Computed values

β-gallium sesquioxide, (Zr<sub>Ga</sub>–V<sub>Ga</sub>) defect complex, on the Ga site with 4 O neighbours at a mean 1.84 Å and the Ga site with 6 O neighbours at a mean 2.00 Å, net spin 1 μB at charge -1 and 0 μB at charge -2, in a metastable form at charge -1 and -2 by DD-r2SCAN (remark: one charge is never the lowest (negative U); the host also self-traps holes; such barriers missed their lab check, and real ones can be far lower) => E<sub>b</sub> (Marcus), hole capture, q = -2 0.47 eV
amorphous In-Zn oxide (In:Zn = 5:1), O atom (neighbours Zn at 1.97 Å (which has 4 O), In at 2.10 Å (5 O), Zn at 2.10 Å (4 O), In at 2.33 Å (6 O); 1.61 Å from the defect) at an O vacancy (charge +2; the missing O was bonded to 1 In and 2 Zn; nearest metals Zn at 2.0 Å, Zn at 2.1 Å, In at 2.3 Å, Zn at 3.2 Å and In at 3.6 Å), 1 eV broadening, energy scale calibrated to ZnO's measured peak by r2SCAN with a full core hole (remark: not checked against measurements; a learned potential made the glass) => σ<sub>peak</sub> (O K-edge absorption, 1st of 2 peaks) 0.99 Mb, oxygen K-edge photoabsorption cross section at peak 2 of 2 0.64 Mb
Al<sub>3</sub>Li (#221), (O<sub>i</sub>–V<sub>Li</sub>) defect complex by RPBE + defect scattering theory (remark: not checked against measurements; probably only metastable against splitting into two defects) => specific residual resistivity (dilute limit) 7.39 μΩ cm per at.%
(101) surface of α-cristobalite SiO<sub>2</sub> with 4.9 Q³ silanols per nm², reaction O-Pd(acac)* + HCOOH → O-Pd(O2CH)* + Hacac (co-reactant's ligand exchange; following O-H* + Pd(acac)2 → O-Pd(acac)* + Hacac; the grafted Pd is bonded to one O and one OH of the surface), 1.63 nm² cell by HSE06-D3(BJ)//r2SCAN+rVV10 => calculated pre-reaction bandgap of the thin slab with surface states included 4.13 eV, E<sub>HOMO</sub> − E<sub>vac</sub> of the slab before the reaction step -6.68 eV, lowest unoccupied orbital energy of the unreacted slab on the vacuum scale -2.55 eV, calculated gap between the highest occupied and lowest unoccupied levels of the thin slab at the transition state (surface states included) 3.41 eV